| Formula | Symmetry | System | Functional | Remark | Formation energy [eV] |
|---|---|---|---|---|---|
| ordered GeSe0.25Te0.75 | Pm | neutral vacancy on the Te sublattice (site 2 of 2), 32-atom cell, from the pure elements | r2SCAN | - | 2.08 |
| Y6BS5 | C2/m | neutral vacancy on the S sublattice (site 1 of 3), 36-atom cell, from the pure elements | r2SCAN | - | 4.83 |
| ThPtAl | P31m | neutral vacancy on the Pt sublattice (6-fold site), 54-atom cell, from the pure elements | PBEsol | - | 4.26 |
| CaTl3 | Pm-3m | neutral vacancy on the Tl sublattice, 32-atom cell, Ca-rich | SG4 | doubtful: it includes the strain energy of another functional's geometry | 0.58 |
| RuIrCu2Al8 | P422 | neutral vacancy on the Ir sublattice, 48-atom cell, from the pure elements | TM | doubtful: it includes the strain energy of another functional's geometry | 2.43 |
| Cu3NbSe3Te | R3m | neutral Se antisite on the Te site, 32-atom cell, from the pure elements | TM | doubtful: it includes the strain energy of another functional's geometry | -0.32 |
| In5GaAs4Sb2 | Pmm2 | neutral vacancy on the As sublattice (site 2 of 4), 24-atom cell, from the pure elements | SevenNet-l3i5 (machine-learned potential) | - | 2.04 |
| NbCo4Cu | F-43m | neutral Co antisite on the Cu site, 24-atom cell, from the pure elements | PBEsol | - | 0.11 |
| ordered Zr1.5Ti1.5TaSi4 | Pm | neutral vacancy on the Ti sublattice (site 2 of 3), 32-atom cell, from the pure elements | HSE06 | doubtful: it includes the strain energy of another functional's geometry | 2.90 |
| La5B2N4O2 | P-1 | neutral vacancy on the La sublattice (6-fold site), 26-atom cell, from the pure elements | OFR2 | doubtful: it includes the strain energy of another functional's geometry | 2.94 |
| SrYGa | P4/nmm | neutral Y-on-Ga antisite, 24-atom cell, from the pure elements | MACE-MPA-0 (machine-learned potential) | - | 2.88 |
| Cs2PdH2 | Pnnm | neutral vacancy on the Cs sublattice, 30-atom cell, from the pure elements | PBEsol | - | 2.51 |
| Fe2RhPd9 | P4/mmm | neutral Pd antisite on the Rh site, 48-atom cell, from the pure elements | PBEsol | - | -0.59 |
| ordered Hf0.2Ti0.8C | R-3m | neutral vacancy on the C sublattice (site 3 of 3), 40-atom cell, from the pure elements | PBEsol | - | 0.99 |
| ordered Sn0.0625Si0.4375Ge0.5 | Pmm2 | neutral vacancy on the Si sublattice (site 1 of 5), 32-atom cell, from the pure elements | MACE-MPA-0 (machine-learned potential) | - | 0.85 |
| CaAgZnSi2 | I-4m2 | neutral Si antisite on the Zn site, 25-atom cell, from the pure elements | PBEsol | - | 0.94 |
| TaWSe4 | Pmma | neutral vacancy on the Se sublattice (next to 2 Ta and 1 W), 24-atom cell, from the pure elements | OFR2 | doubtful: it includes the strain energy of another functional's geometry | 2.77 |
| CaAg5In | I-4m2 | neutral He interstitial, 28-atom cell, from the pure elements | r2SCAN+SOC | doubtful: it includes the strain energy of another functional's geometry | 1.63 |
| CdZn3Te4 | R3m | neutral Cd-on-Te antisite (site 4 of 4), 32-atom cell, from the pure elements | MACE-MPA-0 (machine-learned potential) | - | 2.52 |
| La4SnPTe2 | P2/m | neutral vacancy on the La sublattice (next to 2 P, 1 Sn and 3 Te), 32-atom cell, from the pure elements | PET-OMat-S (machine-learned potential) | - | 3.41 |
| VPt2Pd | P4/mmm | neutral vacancy on the Pd sublattice, 32-atom cell, from the pure elements | PBEsol | - | 1.82 |
| RhAuCuZn | F-43m | neutral Au antisite on the Cu site, 32-atom cell, from the pure elements | HSE06 | doubtful: it includes the strain energy of another functional's geometry | 0.80 |
| Ti5TaIr2 | P-4m2 | neutral Ti vacancy (site 2 of 2), 32-atom cell, from the pure elements | r2SCAN | - | 2.70 |
| Rb2Li2ZrTe4 | C2 | neutral vacancy on the Te sublattice, 36-atom cell, from the pure elements | vdW-DF-C09 | doubtful: it includes the strain energy of another functional's geometry | 3.78 |
| Cd2Hg3Se2Te3 | Cm | neutral Te vacancy (next to 4 Cd), 30-atom cell, from the pure elements | rSCAN | doubtful: it includes the strain energy of another functional's geometry | 2.72 |
| Ca3Mg7In4 | P-1 | neutral H interstitial, 28-atom cell, from the pure elements | r2SCAN | - | 0.14 |
| Sc3N2 | P-3m1 | neutral interstitial H, 35-atom cell, Sc-rich | optB88-vdW | doubtful: it includes the strain energy of another functional's geometry | -0.85 |
| Mg3ZrIr4 | Im-3m | neutral vacancy on the Mg sublattice, 32-atom cell, from the pure elements | mBEEF | doubtful: it includes the strain energy of another functional's geometry | 4.22 |
| Ta3MoS7Se | R3m | neutral interstitial Mo, 36-atom cell, from the pure elements | rVV10 | doubtful: the cells may differ in a second way, such as a distortion that only some of them made, so their differences needn't come from the stated change | 1.62 |
| ordered Ge0.0625Si0.9375 | R3 | neutral vacancy on the Si sublattice (site 6 of 7), 32-atom cell, Si-rich | LAK | doubtful: it includes the strain energy of another functional's geometry | 2.56 |
| Zr3MnAl3Si2 | P-62m | neutral vacancy on the Zr sublattice, 27-atom cell, from the pure elements | HSE06 | doubtful: it includes the strain energy of another functional's geometry | 0.62 |
| Zr2TiRh3 | Immm | neutral interstitial Rh, 36-atom cell, from the pure elements | HSE06 | doubtful: it includes the strain energy of another functional's geometry | 2.50 |